Calculated properties

NbV₃C₄ (space group Pm3̄m)
functional: WC
density of states within about 0.2 eV of the Fermi energy: 0.541 states/eV per atom

Ba₂IrCu (space group R3m), P = 2 GPa
functional: r2SCAN
density of states within about 0.2 eV of the Fermi energy: 0.411 states/eV per atom

Nb7Au (space group P4/mmm), at 4 GPa
functional: rev-vdW-DF2
density of states within about 0.2 eV of the Fermi energy: 0.900 states/eV per atom

YHf₂B₆ (space group P6/mmm)
functional: r2SCAN
density of states within about 0.2 eV of the Fermi energy: 0.145 states/eV per atom
modulus of rigidity (Hill average): 224.2 GPa
E_VRH: 505.6 GPa
C11: 543.9 GPa
C12: 48.50 GPa
C13: 106.3 GPa

Mn₂OsSi (space group Pmmm)
functional: PBEsol
remark: doubtful
density of states within about 0.2 eV of the Fermi energy: 0.575 states/eV per atom
average vF: 2.547 10⁵ m/s
spin polarization P close to the Fermi level: 80.09 %
modulus of rigidity (Hill average): 144.4 GPa
E_VRH: 365.7 GPa
largest atomic spin magnetic moment: 2.662 μB

FeB-type HfSi, P = 2.5 GPa
functional: LDA
density of states within about 0.2 eV of the Fermi energy: 0.229 states/eV per atom

AuGa (space group P6̄m2)
functional: WC
density of states within about 0.2 eV of the Fermi energy: 0.282 states/eV per atom
average vF: 11.50 10⁵ m/s

MoNi2 (space group P6/mmm)
functional: rMS-RPBEl
density of states within about 0.2 eV of the Fermi energy: 0.810 states/eV per atom
average vF: 4.316 10⁵ m/s

Y₂C electride
functional: r2SCAN
density of states within about 0.2 eV of the Fermi energy: 0.760 states/eV per atom
average vF: 2.258 10⁵ m/s

ZrNi₂P₂ (space group I4/mmm), +1% (100) biaxial strain
functional: r2SCAN
density of states within about 0.2 eV of the Fermi energy: 0.371 states/eV per atom
energy difference ΔE with respect to the unstrained lattice: 2.833 meV per atom
average of the two in-plane principal stresses (tension taken as positive): 3.275 GPa

MnNiCu2 (space group I-4m2)
functional: LDA
density of states within about 0.2 eV of the Fermi energy: 0.456 states/eV per atom
average vF: 4.877 10⁵ m/s
spin polarization P close to the Fermi level: -7.17 %
largest atomic spin magnetic moment: 3.259 μB

Ga₂Al₂N₃Sb (space group C2)
functional: PBEsol
density of states within about 0.2 eV of the Fermi energy: 0.056 states/eV per atom
modulus of rigidity (Hill average): 64.13 GPa
E_VRH: 164.4 GPa
polycrystalline Poisson's ratio ν (Hill average): 0.282
longitudinal sound speed in the polycrystalline material: 6.356 km/s
transverse wave speed cT in a polycrystalline solid: 3.503 km/s

Mg3Au2Cu (space group Cmmm)
functional: r2SCAN
density of states within about 0.2 eV of the Fermi energy: 0.271 states/eV per atom

V₅Ni (space group P2/m)
functional: HISS
density of states within about 0.2 eV of the Fermi energy: 0.676 states/eV per atom

Cd₂Cu₂SiGe (space group P6̄m2)
functional: r2SCAN
remark: doubtful: it relaxed to a cell whose proportions differ from the given one's by over 8%
density of states within about 0.2 eV of the Fermi energy: 0.422 states/eV per atom
modulus of rigidity (Hill average): 8.67 GPa
E_VRH: 25.04 GPa
C11: 145.2 GPa
C12: 91.14 GPa
C13: 61.45 GPa

LuZr₃N₄ (space group Cmmm)
functional: rMS-RPBEl
density of states within about 0.2 eV of the Fermi energy: 0.265 states/eV per atom

Ba₂HgCu (space group R3m)
functional: LDA
density of states within about 0.2 eV of the Fermi energy: 0.863 states/eV per atom
average vF: 3.718 10⁵ m/s

Pt₄Sn (space group I4/m)
functional: HSE12s
density of states within about 0.2 eV of the Fermi energy: 0.461 states/eV per atom

Co2NiAl3 (space group P4/mmm)
functional: HSE06
density of states within about 0.2 eV of the Fermi energy: 0.217 states/eV per atom

WPd2 (space group Immm)
functional: r2SCAN
density of states within about 0.2 eV of the Fermi energy: 0.544 states/eV per atom
average vF: 5.214 10⁵ m/s
polarization-averaged intraband plasma energy: 5.510 eV
bulk resistivity × MFP, directional mean: 9.906 10⁻¹⁶ Ω m²

NbZrCu₂ (space group P4mm)
functional: r2SCAN
density of states within about 0.2 eV of the Fermi energy: 0.419 states/eV per atom
average vF: 4.700 10⁵ m/s

ZrHf₃C₄ (space group Cmmm), constrained to the ZrTa₃C₄ lattice
functional: PBEsol
density of states within about 0.2 eV of the Fermi energy: 0.137 states/eV per atom

TaPt₆Sn (space group P4/mmm)
functional: PBEsol
density of states within about 0.2 eV of the Fermi energy: 0.538 states/eV per atom
modulus of rigidity (Hill average): 76.19 GPa
E_VRH: 207.2 GPa
C11: 355.1 GPa
C12: 201.7 GPa
C13: 192.9 GPa

fluorite-type AuAl₂, -1.2% (001) biaxial strain
functional: r2SCAN-L
density of states within about 0.2 eV of the Fermi energy: 0.307 states/eV per atom
average vF: 10.62 10⁵ m/s
energy difference ΔE with respect to the unstrained lattice: 1.804 meV per atom
average of the two in-plane principal stresses (tension taken as positive): -1.248 GPa

LiZn3 (space group P63/mmc)
functional: LDA
density of states within about 0.2 eV of the Fermi energy: 0.250 states/eV per atom

PdGa7 (space group Fm-3m)
functional: r2SCAN
density of states within about 0.2 eV of the Fermi energy: 0.380 states/eV per atom

AuCu₃Hg₄ (space group P4/mmm)
functional: LDA (VWN)
density of states within about 0.2 eV of the Fermi energy: 0.288 states/eV per atom

BaPdAgCd (space group R3m), constrained to the BaPdAgIn lattice
functional: PBEsol
density of states within about 0.2 eV of the Fermi energy: 0.460 states/eV per atom
average vF: 5.836 10⁵ m/s
polarization-averaged intraband plasma energy: 4.590 eV
in-plane Drude plasma frequency: 5.173 eV
Drude plasma frequency for light polarized along c: 3.112 eV
bulk resistivity × MFP, directional mean: 16.98 10⁻¹⁶ Ω m²

TaSi2C3 (space group Imm2)
functional: LDA
density of states within about 0.2 eV of the Fermi energy: 0.354 states/eV per atom

La₃ZnCd₂ (space group P4/mmm)
functional: PBEsol
density of states within about 0.2 eV of the Fermi energy: 1.030 states/eV per atom
modulus of rigidity (Hill average): 22.01 GPa
E_VRH: 57.70 GPa
C11: 64.40 GPa
C12: 44.91 GPa
C13: 43.67 GPa

NiSb2 (space group Pnnm)
functional: r2SCAN
density of states within about 0.2 eV of the Fermi energy: 0.392 states/eV per atom
polarization-averaged intraband plasma energy: 4.878 eV

Au4AgIn (space group C2/m), +0.8% uniaxial strain along [001]
functional: vdW-DF3-opt1
density of states within about 0.2 eV of the Fermi energy: 0.320 states/eV per atom